Calculated properties

formula; symmetry; case; functional; V/N [Å³/atom]
orthorhombic PbCa3Te4; Pmmm, no. 47; -; r2SCAN+rVV10; 32.7
rhombohedral Al2V2C; R-3m, no. 166; -; DFT-r2SCAN; 12.8
orthorhombic Bi6SnSb2Se; Imm2, no. 44; -; r2SCAN+rVV10; 33.2
triclinic VTl5O5; P1, no. 1; spin-restricted; r2SCAN+rVV10; 20.0
trigonal La4COBr2; P-3m1, no. 164; -; DFT-r2SCAN; 24.0
VTcN4H4; Pbcm; -; r2SCAN+rVV10; 7.6
LaFe6Pt2InSb24; R-3; -; DFT-r2SCAN; 23.0
orthorhombic MoCuBa2O6; Cmc2_1, no. 36; -; r2SCAN+U; 14.0
alpha-Mg3Bi2; P-3m1; -; r2SCAN+rVV10; 27.6
tetragonal Cr2PrSi2C; P4/mmm, no. 123; -; DFT-PBEsol; 14.0
rhombohedral N2H8PbBiTe2F3; R3m, no. 160; -; optB86b-vdW; 15.7
tetragonal CdAu5Si; P4/mmm, no. 123; -; DFT-r2SCAN; 17.9
orthorhombic Nb4Ta2Ca3O12; Pmm2, no. 25; -; DFT-PBEsol; 12.3
tetragonal V2ThCaO8; I-4, no. 82; -; r2SCAN+U; 12.6
K2AgAu2; Immm; -; r2SCAN+rVV10; 26.7
triclinic SnTi3Cu4Na8O16; P-1, no. 2; -; r2SCAN+U; 10.8